{"compound": "triclinic Zn3CdSn4As6Sb2", "space_group": "P1", "method": "B1WC", "calculated energy gap [eV]": 0.42}
{"compound": "monoclinic Ga5Al7(100) slab", "space_group": "C2/m", "system": "d_slab = 13.1 Å", "method": "r2SCAN+D4+SOC", "remark": "doubtful", "average DOS within approximately ±0.2 eV of the Fermi level [states/eV per atom]": 0.342}
{"compound": "Y4PtIn3", "system": "(110) thin film, film thickness ~10 Å, plane indexed on the ordered lattice, Lu replacing the outermost Y atoms", "method": "HISS", "calculated energy gap [eV]": 0.00}
{"compound": "monoclinic Sr2CuP2O8", "space_group": "C2/m", "system": "neutral O vacancy (site 1 of 3), 26-atom cell, chemical potentials of the pure elements", "method": "DFT-HSE06", "remark": "not the ground state", "defect formation enthalpy ΔH_f [eV]": 4.84}
{"compound": "monoclinic Cd3Zn3S4Se2(100) slab", "space_group": "C2", "system": "d_slab = 18.1 Å", "method": "DFT-HSE06", "calculated E_g^dir [eV]": 2.550}
{"compound": "cubic MgMnCr4Se8", "space_group": "F-43m", "method": "DFT-r2SCAN", "calculated maximum gap around the Fermi energy [eV]": 0.846, "calculated E_gap (HOMO-LUMO) [eV]": 0.846}
{"compound": "TaRh", "space_group": "Pmma", "system": "(100) surface, 6.8 Å film", "method": "DFT-r2SCAN", "calculated energy gap [eV]": 0.00, "experimental value": "bulk TaRh (phase not stated): band gap 0 eV (a metal, no gap)"}
{"compound": "hexagonal Sc6OsTe2", "space_group": "P-62m", "system": "substitutional I on the Te site, 1 out of 6", "method": "DFT-PBEsol", "ΔE_sub [eV]": 1.06}